Formula  Space group  Case  Theory  Remark  Quadrupole coupling eQVzz/h of ⁹¹Zr [MHz]
monoclinic ZrO2  P21/c  Cl on O's site next to Ga on Zr's site, charge -1, spin 1/2, on the O site with 3 Zr at a mean 2.09 Å, about C1 symmetry, nucleus: Zr with 7 O at 2.05 to 2.30 Å, 5.64 Å from the atom with the most spin  DD-PBE0 on HSE06 geometries  not checked against measurements; this charge is never the stable one  -26.0